Simulation summary

amorphous InGaZnO4, metal with a share of the trapped electrons at an O vacancy holding one H (charge -1; with two electrons trapped on metals) by HSE06 on r2SCAN geometries (remark: such values missed their lab check; a learned potential made the glass; some sites may ionize in a larger cell; some sites include a lasting rearrangement of the glass; most sites are probably less stable than at charge +1) → absolute ⁶⁷Zn C_Q (mean of 19 sites where that metal is Zn) 22.5 MHz, lowest absolute value of C_Q(⁶⁷Zn) across 19 Zn-occupied sites 9.6 MHz, ⁶⁷Zn NMR quadrupolar coupling magnitude abs(C_Q), highest of 19 Zn sites 49.0 MHz, spread (1 s.d.) in the absolute value of the nuclear quadrupole coupling constant C_Q of ⁶⁷Zn among 19 sites where the atom is zinc 10.5 MHz, size of the quadrupole coupling C_Q of ⁶⁷Zn (mean over the 3 sites where it's bonded to 2 O and 1 H) 30.6 MHz, size of the quadrupole coupling C_Q of ⁶⁷Zn (mean over the 12 sites where it's bonded to 3 O) 20.8 MHz